First-principles data

monoclinic HfO2(001) after fluorination, with 7.6 F atoms/nm² in bridge sites, C atom (bonded to H and 2 O) of intact adsorbed HCOOH, coverage 0.95 per nm² by r2SCAN ΔSCF on r2SCAN+rVV10 geometries (remark: not checked against measurements; one of several forms of this termination; the surface is metastable, as it has a lower form; less sure, as electrons probably drifted into a level that the hole pulls down) => core-level C 1s binding-energy shift (relative to C bonded to H and 2 O in gaseous HCOOH) -0.40 eV, final-state (screening) part of the C 1s shift (relative to C bonded to H and 2 O in gaseous HCOOH) -1.69 eV
OH on Se's site in free-standing monolayer GeSe (puckered) by r2SCAN+rVV10+SOC (remark: one charge is never the lowest in HSE06 (negative U); such values missed their lab check) => transition level above valence band (+1/0) 0.62 eV, transition level below conduction band (+1/0) 0.95 eV, transition level relative to the vacuum level (+1/0) -4.35 eV, transition level above valence band (0/-1) 0.58 eV, transition level below conduction band (0/-1) 0.99 eV, transition level relative to the vacuum level (0/-1) -4.39 eV
Al–N bond-breaking step in the wet etching of AlN (modeled by the Al(OH)2(H2O)-NHAl(OH)2(H2O) cluster) by CH3COOH(aq), 3 further explicit waters, etchant at 1 mol/L, a path on which the metal first binds the new group by r2SCAN-D4/SMD//B3LYP-D4 (remark: this method missed its lab check; no saddle was found, so a constrained structure stands in for it; includes the metal's uptake of water; the metal may hold too few waters; forms with a further bridge, which can be much lower, were left out) => Gibbs energy of the second transition state relative to the separated reactants (Al-N breaks, 25 °C) 14.3 kJ/mol
surface dissociation step C2H4(ad) → 2 CH2(ad) on iridium(100) by harmonic transition-state theory on r2SCAN+rVV10//rev-vdW-DF2 (remark: the same calculation in rev-vdW-DF2 missed its lab check on barriers) => log10 of the forward rate constant in s⁻¹ (200 °C) 2.0, log10 of the forward rate constant in s⁻¹ (300 °C) 3.9, log10 of the forward rate constant in s⁻¹ (400 °C) 5.3, log10 of the backward rate constant in s⁻¹ (300 °C, per site at unit coverages) 2.6, log10 of the reaction probability per collision from the gas (300 °C) 0.0
Ta in Im-3m, randomly placed Ag atoms on Ta sites, 12.0 per 100 lattice sites, atoms at rest, averaged over directions by r2SCAN + Kubo-Greenwood on PBEsol geometries => residual resistivity 60.4 μΩ cm, residual resistivity per defect concentration 5.0 μΩ cm per % of sites
gaseous SbCl2(OSiMe3)⁺, doublet, cation of: dichloro(trimethylsiloxo)antimony by ωB97X-D3(BJ) => Hirshfeld charge on the Sb atom 0.67 e, least positive Hirshfeld charge on one Cl atom -0.12 e, most positive Hirshfeld charge on one Cl atom -0.11 e, Hirshfeld charge on the trimethylsiloxo ligand 0.56 e, Hirshfeld spin population on the Sb atom 0.00, Hirshfeld spin population on each Cl atom 0.00
HfSiO4 (hafnium(IV) silicate) in I4_1/amd, #141, F–Y complex (F_O–Y_Hf), charge +1, spin 1/2, about Cs symmetry, nucleus: O with 1 Si at 1.63 Å and 2 Hf at 2.13 to 2.25 Å, 2.72 Å from the atom with the most spin, mean of 2 alike by PBEsol on HSE06 geometries => isotropic ¹⁷O hyperfine coupling a -2.44 MHz, axial ¹⁷O hyperfine coupling b (A∥ = a + 2b) -7.15 MHz, quadrupole coupling eQVzz/h of ¹⁷O -2.32 MHz, net spin on the atom (in its Voronoi cell) 0.044 electrons
β-Si3N4(0001) with respective NH2 and NH surface densities of 6.0 and 6.0 nm⁻², reaction N-Zr(C5H5)(NH2)(NMe2)* + NH3 → N-Zr(C5H5)(NH2)2* + HNMe2 (co-reactant's ligand exchange; following N-H* + ZrCp(NMe2)3 → N-Zr(C5H5)(NMe2)2* + HNMe2 and then N-Zr(C5H5)(NMe2)2* + NH3 → N-Zr(C5H5)(NH2)(NMe2)* + HNMe2; the grafted Zr is bonded to one NH of the surface), 1.50 nm² cell by transition-state theory on HSE06-D3(BJ)//r2SCAN+rVV10 with a ωB97M-V cluster correction (remark: r2SCAN+rVV10 missed its lab check on barriers) => log10 of the rate of crossing the barrier in s⁻¹ (from the gas at 1 Torr, per free site, 100 °C) -5.5, log10 of the rate of crossing the barrier in s⁻¹ (from the gas at 1 Torr, per free site, 200 °C) -3.8, log10 of the rate of crossing the barrier in s⁻¹ (from the gas at 1 Torr, per free site, 300 °C) -2.6, log10 of the rate of crossing the barrier in s⁻¹ (from the gas at 1 Torr, per free site, 400 °C) -1.8, log10 of the rate constant of crossing the barrier in s⁻¹ (from the adsorbed state, 100 °C) -0.1, log10 of the rate constant of crossing the barrier in s⁻¹ (from the adsorbed state, 200 °C) 2.6
polar Pca2_1 ZrO2(001) slab between the Ti faces of two TiN(111) electrodes shorted together, 8 cation planes thick, rock-salt TiN strained to fit the film, abrupt single-domain model, polarization counted from cubic fluorite, with 1/2 O added for each outermost cation at its top interface, polarized toward the top interface, planes counted from the interface that the polarization points away from by r2SCAN+rVV10 (remark: not checked against measurements) => mean cation Bader charge in cation plane 1 2.21 e, mean cation Bader charge in cation plane 2 2.67 e, mean cation Bader charge in cation plane 3 2.68 e, mean cation Bader charge in cation plane 4 2.68 e, mean cation Bader charge in cation plane 5 2.68 e, mean cation Bader charge in cation plane 6 2.65 e
unstrained Si0.25Ge0.75(001) with an overlayer of SiO2, O atom (bonded to 2 Si at 1.60 to 1.66 Å with an angle of 134°; 3.4 Å from the defect's centre; 1.5 Å into the amorphous SiO2 from the interface) at a Ge dangling bond (backed by two Ge and one Si) (charge -1; 0.3 Å into the Si0.25Ge0.75 from the interface) in a stack by DFT-HSE06 (remark: one small model of the interface; the alloy is an ordered stand-in) => intrinsic-atomic-orbital (IAO) charge of O (ground state) -0.92 e
ordered Hf0.5Zr0.5O2 in Pc, #7, F–Y complex (F_O–Y_Hf), polar orthorhombic phase, Hf and Zr in alternate (001) planes, charge -1, spin 1/2, on the O site with 1 Hf and 2 Zr at a mean 2.11 Å, about C1 symmetry, nucleus: F with 2 Zr at 2.18 to 2.23 Å and 1 Y at 2.32 Å, part of the defect, 2.18 Å from the atom with the most spin by PBEsol on HSE06 geometries (remark: this charge is never the stable one) => net spin on the atom (in its Voronoi cell) 0.013 electrons
the reaction CH3CH2CH2* → CH3CHCH2* + H* on Si-terminated Mo5Si3(110) by harmonic transition-state theory on r2SCAN+rVV10//rev-vdW-DF2 (remark: the same calculation in rev-vdW-DF2 missed its lab check on barriers) => log10 of the forward rate constant in s⁻¹ (200 °C) 1.4, log10 of the forward rate constant in s⁻¹ (300 °C) 3.3, log10 of the forward rate constant in s⁻¹ (400 °C) 4.8, log10 of the backward rate constant in s⁻¹ (300 °C, per site at unit coverages) -0.7
4H-carborundum, As–Cl complex (As_Si–Cl_C), on the hexagonal site of Si and the quasi-cubic site of C, net spin 1 μB at charge +3 and 0 μB at charge +2 by DD-r2SCAN (remark: the pair isn't bound at some charges; such barriers missed their lab check, and real ones can be far lower) => classical capture barrier from the configuration-coordinate curves (hole capture at charge +2) 0.12 eV, Marcus capture barrier (hole capture at charge +2) 0.10 eV
HfO2 in the polar orthorhombic Pca2_1 structure with Al replacing 3.12% and Y replacing 3.12% of the cations, charge-balanced by vacancies on 1.56% of the O sites, stress-free, one quasi-random Hf30AlYO63 cell, single domain, axis 1 the long one and 3 along the polarization as counted from fluorite by DFT-HSE06 (remark: not checked against measurements) => elastic constant C44 89 GPa, elastic constant C55 72 GPa, elastic constant C66 118 GPa
wurtzite AlN in P63mc, O on N's site next to Y on Al's site, charge 0, spin 1/2, about C1 symmetry, nucleus: Al with 4 N at 1.87 to 1.90 Å, 3.09 Å from the atom with the most spin by DFT-HSE06 (remark: this charge is never the stable one; the isotropic part lacks core polarization) => principal ²⁷Al hyperfine value (smallest in size) 28.9 MHz, principal ²⁷Al hyperfine value (middle in size) 29.3 MHz, principal ²⁷Al hyperfine value (largest in size) 33.3 MHz
Ni2Si (dinickel silicide) in Pnma, #62, Sc replacing Ni, the lowest of the inequivalent sites, rich limits set by the pure elements or spontaneous vacancies, ignoring other compounds by PBEsol on r2SCAN geometries (remark: not checked against measurements) => solution energy (Ni-rich, Sc from bulk Sc) 0.60 eV, solution energy (Si-rich, Sc from bulk Sc) -0.34 eV
diamond-cubic germanium, B–S complex (B_Ge–S_Ge), at the measured lattice, charge +1, C3v symmetry, local vibrational mode: the 2nd highest of 2 by DFT-r2SCAN => share of the mode's kinetic energy (on the defect's B) 0.80, share of the mode's kinetic energy (on a Ge 2.09 Å from the defect's B, the highest in share of 3 such) 0.04, share of the mode's kinetic energy (on a Ge 2.09 Å from the defect's B, the 2nd highest in share of 3 such) 0.03, share of the mode's kinetic energy (on a Ge 2.09 Å from the defect's B, the 3rd highest in share of 3 such) 0.03, share of the mode's kinetic energy (on the defect's S) 0.02, angle of the motion from a ⟨111⟩ direction (for the defect's B) 0 degrees
amorphous multicomponent oxide with In, Ga and Zn cations in a mole ratio of 5:1:6, O atom (bonded to 2 In, 1 Ga and 1 Zn; to 1 In, 1 Ga and 1 Zn without the defect; 2.93 Å from the defect) at interstitial H (charge -1; as a hydroxyl; nearest metals Zn at 2.4 Å, In at 2.4 Å, Zn at 2.4 Å, In at 2.5 Å and Zn at 2.9 Å) by LAK on r2SCAN geometries (remark: such values missed their lab check; a learned potential made the glass; the structure isn't a minimum in HSE06; it may ionize in a larger cell; metals trap two of the electrons, and in HSE06 such forms are almost never as stable as charge +1) => quadrupole coupling C_Q of ¹⁷O 2.91 MHz
amorphous multicomponent oxide with In, Ga and Zn cations in a mole ratio of 1:4:1, O atom (bonded to 1 Ga and 2 Zn; 2.83 Å from the defect) at interstitial H (charge -1; as a hydroxyl; nearest metals Zn at 2.4 Å, Ga at 2.5 Å, Zn at 2.6 Å, Ga at 2.6 Å and In at 3.1 Å) by LAK on r2SCAN geometries (remark: such values missed their lab check; a learned potential made the glass; metals trap two of the electrons, and in HSE06 such forms are almost never as stable as charge +1; includes a lasting rearrangement of the glass; the sign means little, as η is near 1) => quadrupole coupling C_Q of ¹⁷O -4.53 MHz
gas-phase reaction ZrCpCl3 → ZrCl3 + Cp by PBE0-D3(BJ) (remark: not checked against measurements) => reaction entropy at 298 K and 1 bar 191 J/(mol K)
TiAl (titanium monoaluminide) in P4/mmm, #123, L10 structure, in tension along [100], other stresses relaxed by DFT-r2SCAN (remark: run without spin, though a magnetic state lies lower at the highest stress) => transverse strain (perpendicular to the load and to [010], at 1% tensile strain) -0.3 %, transverse strain (perpendicular to the load and to [010], at 2.5% tensile strain) -0.7 %, transverse strain (perpendicular to the load and to [010], at 5% tensile strain) -1.3 %, transverse strain (perpendicular to the load and to [010], at 7.5% tensile strain) -1.8 %, transverse strain (perpendicular to the load and to [010], at 10% tensile strain) -3.4 %, transverse strain (perpendicular to the load and to [010], at 12.5% tensile strain) -5.2 %
InGaZnO4 (indium gallium zinc oxide) in P2/m, #10, W–vacancy complex (W_In–V_Ga), Ga and Zn ordered in rows, charge -1, spin 1/2, on the In site with 6 O at a mean 2.19 Å, about C1 symmetry, nucleus: Ga with 5 O at 1.85 to 2.15 Å, 3.67 Å from the atom with the most spin by r2SCAN on HSE06 geometries (remark: sensitive to the k-mesh; the isotropic part lacks core polarization; in a test radical the isotropic part was over 25% off the all-electron value) => isotropic ⁶⁹Ga hyperfine coupling a 31.4 MHz, axial ⁶⁹Ga hyperfine coupling b (A∥ = a + 2b) 1.20 MHz
rutile germanium(IV) oxide in P4_2/mnm, #136, Ge monovacancy, net spin 1 μB at charge -3 and 0 μB at charge -4 by HISS (remark: such barriers missed their lab check, and real ones can be far lower) => classical capture barrier from the configuration-coordinate curves (electron capture at charge -3) 0.06 eV, Marcus capture barrier (electron capture at charge -3) 0.08 eV, Marcus capture barrier (hole capture at charge -4) 0.17 eV
hydroxylated rutile SnO2(110) with 4.7 terminal OH and 4.7 μ-OH per nm², reaction O-SnMe3* + H2O → O-SnMe2(OH)* + CH4 (co-reactant's ligand exchange; following O-H* + SnMe4 → O-SnMe3* + CH4; the grafted Sn is bonded to one O of the surface), 1.29 nm² cell by transition-state theory on ωB97M-V//r2SCAN+rVV10 (remark: r2SCAN+rVV10 missed its lab check on barriers; other bonds change too; sensitive to the slab's thickness) => log10 of the rate constant of crossing the barrier in s⁻¹ (from the adsorbed state, 300 °C) -2.0, log10 of the rate constant of crossing the barrier in s⁻¹ (from the adsorbed state, 400 °C) 0.0
C in Fd-3m, O on C's site, net spin 1 μB at charge -1 and 0 μB at charge -2 by DD-r2SCAN (remark: such values missed their lab check) => vertical photoionization energy (electron release from charge -2) 0.37 eV, vertical emission energy if radiative (hole capture at charge -2) 5.22 eV, vertical photoionization energy (hole release from charge -1) 5.55 eV
aqueous cleavage of the Si-H bond of SiH2(NH2)-H (a cluster model of hydrogen-rich nitride or polysilazane) by F⁻, 3 further explicit waters, etchant at 1 mol/L, associative path by ωB97M-V/C-PCM//B3LYP-D4 (remark: this method missed its lab check) => Gibbs energy of the reactant complex relative to the separated reactants (25 °C) 30.0 kJ/mol, Gibbs energy of the first transition state relative to the separated reactants (Si-F forms, 25 °C) 45.7 kJ/mol, Gibbs energy of the first intermediate relative to the separated reactants (adduct, 25 °C) 35.3 kJ/mol, Gibbs energy of the second transition state relative to the separated reactants (H transfer, 25 °C) 45.2 kJ/mol, Gibbs energy of the second intermediate relative to the separated reactants (adduct, 25 °C) 33.5 kJ/mol, Gibbs energy of the third transition state relative to the separated reactants (Si-O forms, 25 °C) 61.6 kJ/mol
(0001)-oriented wurtzite GaN between short-circuited vanadium-terminated VN(111) electrodes, 8 cation planes thick, rock-salt VN strained to fit the film, single domain by r2SCAN+rVV10 (remark: not checked against measurements; an interface reacted; carriers spilled into the film in r2SCAN+rVV10, so barriers and fields reflect a pinned band edge, not the interface) => out-of-plane electric field in the film (negative if it opposes the polarization) 12.2 MV/cm
the reaction Al(CH3)F* → Al(CH3)* + F* on Al/Rh-terminated RhAl(110) precovered with 6.9 Al(CH3) per nm², 1.01 nm² cell by optB88-vdW//rev-vdW-DF2 (remark: the same calculation in rev-vdW-DF2 missed its lab check on clean surfaces' barriers; the layer rearranges into a higher form than its reference, and a lower one may exist; an adsorbed state may be short-lived; the saddle has no imaginary mode on a rigid slab; the surface itself rearranges) => activation barrier from the adsorbed reactant 1.43 eV
the reaction Mo(cyclo[CCHCHCHCHCH])* → Mo* + cyclo[CCHCHCHCHCH]* on Mo(321) precovered with 7.2 C per nm², 1.11 nm² cell by harmonic transition-state theory on r2SCAN+rVV10//rev-vdW-DF2 (remark: the same calculation in rev-vdW-DF2 missed its lab check on clean surfaces' barriers; the surface itself rearranges; the layer rearranges into a higher form than its reference, and a lower one may exist; the barrier may be far too high, as the path may not begin at the reactant's lowest pose) => log10 of the forward rate constant in s⁻¹ (200 °C) -6.0, log10 of the forward rate constant in s⁻¹ (300 °C) -2.5, log10 of the forward rate constant in s⁻¹ (400 °C) -0.1
CHNC* dissociation into CH* and CN* on the Al/Ru-terminated RuAl(110) surface by harmonic transition-state theory on r2SCAN+rVV10//rev-vdW-DF2 (remark: the same calculation in rev-vdW-DF2 missed its lab check on barriers; the slab's lower magnetic state isn't used) => log10 of the forward rate constant in s⁻¹ (200 °C) 10.8, log10 of the forward rate constant in s⁻¹ (300 °C) 11.2, log10 of the forward rate constant in s⁻¹ (400 °C) 11.4, log10 of the backward rate constant in s⁻¹ (300 °C, per site at unit coverages) 0.0
gaseous Fe(CO)3(thf), name: tricarbonyl(tetrahydrofuran)iron by PBE0-D3(BJ)//ωB97X-D3(BJ) (remark: not checked against measurements; a ground state's spin is unsure) => adiabatic ionization energy 6.22 eV
beta-Ga2O3 in C2/m, N on O's site next to interstitial H, on the O site with 3 Ga neighbours at a mean 1.87 Å, net spin 1 μB at charge +1 and 0 μB at charge 0, in a metastable form at charge 0 by HISS (remark: one charge is never the lowest (negative U)) => mass-weighted displacement ΔQ between the charge states (+1/0) 2.04 amu^½ Å, largest displacement of an atom between the charge states (+1/0) 0.17 Å